{"formula": "Pt3TeSe3S2", "sg": "#8", "xc": "HSE06+D3(BJ)", "remark": "doubtful: it includes the strain energy of another functional's geometry", "energy of mixing from Pt3TeS5 and Pt3TeSe5 in the Cm structure [meV/atom]": 12.85}